Calculated properties

| compound | symmetry | method | result |
|---|---|---|---|
| trigonal Bi3Au8Ba | P3m1, #156 | r2SCAN meta-GGA | electrons per atom (filled shells, Ba 5p) 6.0; band centre from the Fermi level (filled shells, Ba 5p) -13.65 eV; electrons per atom (filled shells, Au 5d) 9.7; band centre from the Fermi level (filled shells, Au 5d) -4.42 eV; electrons per atom (filled shells, Bi 6s) 2.0; band centre from the Fermi level (filled shells, Bi 6s) -10.99 eV |
| orthorhombic In6Ni3Pr | Pmmn, #59 | r2SCAN meta-GGA | electrons per atom (filled shells, Pr 5d) 2.3; band centre from the Fermi level (filled shells, Pr 5d) -2.23 eV; electrons per atom (filled shells, Ni 3d) 8.9; band centre from the Fermi level (filled shells, Ni 3d) -1.71 eV; electrons per atom (filled shells, In 5s) 1.1; band centre from the Fermi level (filled shells, In 5s) -5.75 eV |